* aqueous conversion of [Co(C4H13N3)(H2O)3]²⁺ (octahedral, quartet, ligand bound by 3 amine N) to [Co(C4H13N3)(H2O)3]²⁺ (octahedral, doublet, ligand bound by 3 amine N), ligand, in any protonation state: diethylenetriamine: r2SCAN-D4/SMD//B3LYP-D4 with no outer waters (remark: not checked against measurements) standard Gibbs energy change at 25 °C 8.6 kJ/mol
* aqueous conversion of [Ta(C2H6O7P2)(OH)3(H2O)] (octahedral, singlet, ligand bound by 2 phosphoryl O, protonated at alcohol O and phosphoryl O ×2) to [Ta(C2H6O7P2)(OH)3(H2O)2] (octahedral, singlet, ligand bound by 1 phosphoryl O, protonated at alcohol O and phosphoryl O ×2), balanced by liquid water; ligand, in any protonation state: 1-hydroxyethane-1,1-diphosphonate: ωB97M-V/SMD//B3LYP-D4 with no outer waters (remark: not checked against measurements) standard Gibbs energy change at 25 °C 27.9 kJ/mol
* aqueous conversion of C5H9NO4 (singlet, protonated at amine N and carboxyl O) to C5H9NO4 (singlet, closed by a hydrogen bond from an acidic OH to another of its oxygens, protonated at amine N and carboxyl O), ligand, in any protonation state: L-glutamate: LC-ωPBE-D3(BJ)/SMD//B3LYP-D4 with no outer waters (remark: not checked against measurements) standard Gibbs energy change at 25 °C -8.2 kJ/mol
* the aqueous conversion of [Si(C7H5O3)(OH)3] (tetrahedral, singlet, ligand bound by 1 carboxyl O, protonated at phenolic O) to [Si(C7H4O3)(OH)2] (tetrahedral, singlet, ligand bound by 1 carboxyl O and 1 phenolic O), balanced by liquid water; ligand, in any protonation state: salicylate: r2SCAN-D4/SMD//B3LYP-D4 with no outer waters (remark: not checked against measurements) standard Gibbs energy change at 25 °C 15.3 kJ/mol
* aqueous conversion of [Cd(OH)2(H2O)3] (distorted square pyramidal, singlet) to [Cd(OH)2(H2O)2] (seesaw, singlet), reaction balanced with liquid water: r2SCAN-D4/SMD//B3LYP-D4 with no outer waters (remark: not checked against measurements) standard Gibbs energy change at 25 °C -0.5 kJ/mol
* aqueous conversion of [Sb(C2O4)(OH)2]⁻ (seesaw, singlet, ligand bound by 2 carboxyl O) to [Sb(C2O4)(OH)2(H2O)]⁻ (square pyramidal, singlet, ligand bound by 2 carboxyl O), balanced by liquid water; ligand, in any protonation state: oxalate: LC-ωPBE-D3(BJ)/SMD//B3LYP-D4 with no outer waters (remark: not checked against measurements) standard Gibbs energy change at 25 °C 17.9 kJ/mol
* the aqueous conversion of [TeO2(OH)4]²⁻ (octahedral, singlet) to [TeO4]²⁻ (tetrahedral, singlet), balanced by liquid water: r2SCAN-D4/SMD//B3LYP-D4 with no outer waters (remark: not checked against measurements) standard Gibbs energy change at 25 °C -2.2 kJ/mol
* aqueous conversion of [Fe(C3H4N2)(OH)(H2O)4]⁺ (octahedral, quintet, ligand bound by 1 ring N, protonated at ring N) to [Fe(C3H4N2)(OH)(H2O)2]⁺ (tetrahedral, quintet, ligand bound by 1 ring N, protonated at ring N), balanced by liquid water; ligand, in any protonation state: imidazole: r2SCAN-D4/SMD//B3LYP-D4 with no outer waters (remark: not checked against measurements) standard Gibbs energy change at 25 °C 3.3 kJ/mol
* aqueous conversion of [Zn(C2H2N3)(H2O)5]⁺ (octahedral, singlet, ligand bound by 1 ring N) to [Zn(C2H2N3)(H2O)4]⁺ (trigonal bipyramidal, singlet, ligand bound by 1 ring N), balanced by liquid water; ligand, in any protonation state: 1,2,4-triazole: ωB97M-V/SMD//B3LYP-D4 with no outer waters (remark: not checked against measurements) standard Gibbs energy change at 25 °C -2.5 kJ/mol
* aqueous conversion of [Co(C6H5O3)(H2O)4]⁺ (octahedral, quartet, ligand bound by 1 carbonyl O and 1 phenolic O) to [Co(C6H5O3)(H2O)3]⁺ (trigonal bipyramidal, quartet, ligand bound by 1 carbonyl O and 1 phenolic O), balanced by liquid water; ligand, in any protonation state: maltolate: PBE0-D3(BJ)/SMD//B3LYP-D4 with no outer waters (remark: not checked against measurements) standard Gibbs energy change at 25 °C 6.9 kJ/mol
* the aqueous conversion of [Ti(C9H6NO)(OH)3(H2O)] (distorted octahedral, singlet, ligand bound by 1 phenolic O and 1 ring N) to [Ti(C9H6NO)(OH)3] (trigonal bipyramidal, singlet, ligand bound by 1 phenolic O and 1 ring N), balanced by liquid water; ligand, in any protonation state: 8-hydroxyquinolinate: ωB97M-V/SMD//B3LYP-D4 with no outer waters (remark: not checked against measurements) standard Gibbs energy change at 25 °C 1.4 kJ/mol
* aqueous conversion of [InCl2(H2O)4]⁺ (octahedral, singlet) to [InCl2(H2O)5]⁺ (pentagonal bipyramidal, singlet), reaction balanced with liquid water: r2SCAN-D4/SMD//B3LYP-D4 with no outer waters (remark: not checked against measurements) standard Gibbs energy change at 25 °C 19.5 kJ/mol
* aqueous conversion of [In(S2O3)(H2O)5]⁺ (octahedral, singlet, ligand bound by 1 S) to [In(S2O3)(H2O)6]⁺ (pentagonal bipyramidal, singlet, ligand bound by 1 S), balanced by liquid water; ligand, in any protonation state: thiosulfate: ωB97M-V/SMD//B3LYP-D4 with no outer waters (remark: not checked against measurements) standard Gibbs energy change at 25 °C 21.0 kJ/mol
* the aqueous conversion of [Ta(C5H7O2)(OH)4] (octahedral, singlet, ligand bound by 2 carbonyl O) to [TaO(C5H7O2)(OH)2] (square pyramidal, singlet, ligand bound by 2 carbonyl O), balanced by liquid water; ligand, in any protonation state: acetylacetonate: LC-ωPBE-D3(BJ)/SMD//B3LYP-D4 with no outer waters (remark: not checked against measurements) standard Gibbs energy change at 25 °C 23.3 kJ/mol
* aqueous conversion of [CuI(H2O)3] (distorted tetrahedral, singlet) to [CuI(H2O)] (linear, singlet), reaction balanced with liquid water: LC-ωPBE-D3(BJ)/SMD//B3LYP-D4 with no outer waters (remark: not checked against measurements) standard Gibbs energy change at 25 °C -14.0 kJ/mol
* aqueous conversion of [Al(C4H4O6)(H2O)4]⁺ (octahedral, singlet, ligand bound by 1 alcohol O and 1 carboxyl O, protonated at alcohol O and carboxyl O) to [Al(C4H4O6)(H2O)5]⁺ (octahedral, singlet, ligand bound by 1 carboxyl O, protonated at alcohol O ×2), balanced by liquid water; ligand, in any protonation state: L-tartrate: ωB97M-V/SMD//B3LYP-D4 with no outer waters (remark: not checked against measurements) standard Gibbs energy change at 25 °C 19.3 kJ/mol
* aqueous conversion of [Ag(NH3)(H2O)3]⁺ (roughly tetrahedral, singlet) to [Ag(NH3)(H2O)]⁺ (linear, singlet), reaction balanced with liquid water: r2SCAN-D4/SMD//B3LYP-D4 with no outer waters (remark: not checked against measurements) standard Gibbs energy change at 25 °C -10.7 kJ/mol
* aqueous conversion of [Mg(C6H5O7)(H2O)3]⁻ (octahedral, singlet, ligand bound by 1 alcohol OH and 2 carboxyl O, protonated at coordinated alcohol O) to [Mg(C6H5O7)(H2O)4]⁻ (octahedral, singlet, ligand bound by 1 alcohol OH and 1 carboxyl O, protonated at coordinated alcohol O), balanced by liquid water; ligand, in any protonation state: citrate: PBE0-D3(BJ)/SMD//B3LYP-D4 with no outer waters (remark: not checked against measurements) standard Gibbs energy change at 25 °C 20.9 kJ/mol
* aqueous conversion of [VOF2(H2O)3]⁺ (distorted octahedral, singlet) to [VOF2(H2O)2]⁺ (square pyramidal, singlet), reaction balanced with liquid water: ωB97M-V/SMD//B3LYP-D4 with no outer waters (remark: not checked against measurements) standard Gibbs energy change at 25 °C 11.0 kJ/mol
* the aqueous conversion of [BiCl4(H2O)2]⁻ (octahedral, singlet) to [BiCl4]⁻ (seesaw, singlet), balanced by liquid water: LC-ωPBE-D3(BJ)/SMD//B3LYP-D4 with no outer waters (remark: not checked against measurements) standard Gibbs energy change at 25 °C -13.6 kJ/mol
* aqueous conversion of [Sb(SO4)(OH)(H2O)2] (seesaw, singlet, ligand bound by 1 sulfuryl O) to [Sb(SO4)(OH)(H2O)] (seesaw, singlet, ligand bound by 2 sulfuryl O), balanced by liquid water; ligand, in any protonation state: sulfate: LC-ωPBE-D3(BJ)/SMD//B3LYP-D4 with no outer waters (remark: not checked against measurements) standard Gibbs energy change at 25 °C -4.7 kJ/mol
* aqueous conversion of [Cd(HO2)3(H2O)2]⁻ (distorted trigonal bipyramidal, singlet, ligand bound by 3 O, protonated at O ×3) to [Cd(HO2)2(H2O2)(OH)(H2O)]⁻ (trigonal bipyramidal, singlet, ligand bound by 2 O and 1 OH, protonated at O ×3 and coordinated O), balanced by liquid water; ligand, in any protonation state: peroxide: LC-ωPBE-D3(BJ)/SMD//B3LYP-D4 with no outer waters (remark: not checked against measurements) standard Gibbs energy change at 25 °C -4.1 kJ/mol
* aqueous conversion of [Mn(C2H6O7P2)(H2O)4] (octahedral, sextet, ligand bound by 2 phosphoryl O, protonated at alcohol O and phosphoryl O ×2) to [Mn(C2H6O7P2)(H2O)3] (trigonal bipyramidal, sextet, ligand bound by 2 phosphoryl O, protonated at alcohol O and phosphoryl O ×2), balanced by liquid water; ligand, in any protonation state: 1-hydroxyethane-1,1-diphosphonate: ωB97M-V/SMD//B3LYP-D4 with no outer waters (remark: not checked against measurements) standard Gibbs energy change at 25 °C 12.5 kJ/mol
* aqueous conversion of [Ru(C6H4O2)2(H2O)2]⁻ (octahedral, doublet, ligand bound by 4 phenolic O) to [Ru(C6H4O2)(C6H5O2)(OH)(H2O)2]⁻ (octahedral, doublet, ligand bound by 3 phenolic O, protonated at phenolic O), balanced by liquid water; ligand, in any protonation state: catecholate: ωB97M-V/SMD//B3LYP-D4 with no outer waters (remark: not checked against measurements) standard Gibbs energy change at 25 °C 22.9 kJ/mol